{"compound": "Pu-Al compound PuAl₂", "space_group": "Fd3̄m, No. 227", "method": "DFT-PBEsol", "lattice constant a [Å]": 7.659, "observed": "a = 7.838 Å (MgCu2 type, Pu-rich limit)"}
{"compound": "Sn₃Pb₃S₄TeSe", "space_group": "Cm, No. 8", "method": "DFT-r2SCAN", "remark": "doubtful: it includes the strain energy of another functional's geometry", "energy of mixing from Pb3Sn3S4Se2 and Pb3Sn3S4Te2 in the P3m1 structure [meV/atom]": 4.225}
{"compound": "zinc copper aluminum telluride (Zn₂CuAl₂Te₆)", "space_group": "P1, No. 1", "method": "DFT-PBEsol", "density of states within about 0.4 eV of the Fermi level [states/eV per atom]": 0.349, "energy of mixing from Zn3Al2Te6 and Cu3Al2Te6 in the R3 structure [meV/atom]": 13.25}
{"compound": "Hf-Co compound HfCo₅", "space_group": "F4̄3m, No. 216", "system": "Co_Hf×, 24-atom supercell", "method": "DFT-HSE06", "remark": "doubtful: the run may have ended in a false, metastable or unconverged electronic or spin state", "spin polarisation near the Fermi level [%]": -18.94, "net spin moment of the cell [μB]": 38.08, "largest spin moment on one atom [μB]": 2.263}